DFT results

According to r²SCAN+rVV10, CaO (100) on MgSe<sub>2</sub> (100) has a work of separation of 0.39 J/m², a shortest distance across of 3.12 Å and an interface dipole of -0.53 eV.